Compound; System; Method; Remark; Result
P63/mmc Ru(10-10) on Fm-3m PaAs(100); -; r2SCAN+rVV10; -; "work of interfacial separation 4.44 J/m^2; shortest film–substrate distance 2.39 Å; work function of Ru minus that of PaAs 1.51 eV"
GaAs–In₀.₁₂₅Al₀.₈₁₂₅Ga₀.₀₆₂₅P heterointerface, strained to GaAs (001); -; HSE06 + SOC; -; "conduction band lineup (In₀.₁₂₅Al₀.₈₁₂₅Ga₀.₀₆₂₅P measured from GaAs) -0.173 eV; valence band lineup (GaAs measured from In₀.₁₂₅Al₀.₈₁₂₅Ga₀.₀₆₂₅P) 0.815 eV; calculated E_g(GaAs) 1.304 eV; calculated E_g(In₀.₁₂₅Al₀.₈₁₂₅Ga₀.₀₆₂₅P) 1.947 eV"
Cmc21 Gd3GaO6(110) on Pnma GdAlO3(001); -; r2SCAN+rVV10; -; "work of interfacial separation 2.52 J/m^2; shortest film–substrate distance 1.96 Å; interface dipole Δ -1.56 eV"
TaAl3 on BP(110); -; r2SCAN with HSE06 band edges; this method failed its lab check; "electron injection barrier 1.29 eV; hole injection barrier 0.66 eV"
As-terminated ErAs(001)/GaAs(001) heterointerface with Ge substituted for Ga; 0.78×10¹⁴ per cm²; r2SCAN; "the Fermi level reaches a band edge; an idealized interface; this method failed its lab check on Si and Ge"; dopant-induced shift of the electron Schottky barrier -0.06 eV
a-Si₀.₈Ti₀.₂O₂/GaN; -; r2SCAN; a learned potential made the glass; "ρ (insulator) 2.360 g/cm^3; high-frequency dielectric constant of the insulator 2.444"
film of Pnma Ir₃Si₄(100) on Pnnm InS(101); -; r2SCAN+rVV10; this method failed a lab check: work of separation; work of interfacial separation 1.75 J/m^2
P-3m1 BaMg₂P₂(0001) with a Pnma Ni₂Ge(101) overlayer; -; r2SCAN+rVV10 with HSE06 band edges; this method failed a lab check: a barrier's change between two metals on one substrate; "electron injection barrier 0.59 eV; hole injection barrier 1.17 eV"
C2/m Hf2Te(100) on I4/mmm Pr2O2Te(103); -; r2SCAN+rVV10 with HSE06 band edges; "this method failed a lab check: a barrier's change between two metals on one substrate; 4f levels left out"; "electron injection barrier 0.65 eV; hole injection barrier 1.60 eV"
film of Fm-3m CoSi₂(111) on P4₂/mnm CoF₂(100); -; r2SCAN+rVV10; -; "shortest film–substrate distance 1.66 Å; interface dipole Δ -0.09 eV"
MoSi₂(001) with a RuAl(110) overlayer; -; r2SCAN+rVV10; -; equilibrium interfacial distance d_0 1.91 Å
film of Fm-3m Au(111) on Fd-3m La₂Hf₂O₇(110); -; r2SCAN+rVV10; this method failed a lab check: work of separation; work of interfacial separation 0.63 J/m^2
Li/N-terminated diamond(111); -; r2SCAN with HSE06 band edges; this method failed its lab check; "electron injection barrier 0.56 eV; hole injection barrier 4.74 eV"
film of P6₃/mmc Cr₂AlC(0001) on P6₃/mmc Pr(0001); -; r2SCAN+rVV10; -; "work of interfacial separation 3.18 J/m^2; shortest film–substrate distance 2.64 Å; work function of Cr₂AlC minus that of Pr 1.36 eV"
Bi(0001) on Sn-ended Zr2SnC(0001) (211 MAX structure); -; r2SCAN+rVV10; -; "work of separation (WoS) 0.75 J/m^2; W_adh (upper limit 2 × metal surface energy) 0.62 J/m^2; contact angle 0 degrees; equilibrium interfacial distance d_0 2.80 Å"
film of Pm-3m TiTc(110) on R-3 MgPSe₃(0001); -; r2SCAN+rVV10; -; "shortest film–substrate distance 2.35 Å; interface dipole Δ -0.60 eV"